Calculated properties

[HSE06 ΔSCF on r²SCAN+rVV10 geometries] α-cristobalite SiO2(101) with 2.4 OSiMe3 and 2.4 OH per nm², C atom (in a molecule with no bond to the surface; bonded to H and 2 C; one of 3 alike) of intact adsorbed pyridine, coverage 0.61 per nm² (remark: not checked against measurements; one of several forms of this termination): C 1s core-level shift relative to C bonded to H and 2 C in gas-phase pyridine, averaged over 3 such atoms = -0.34 eV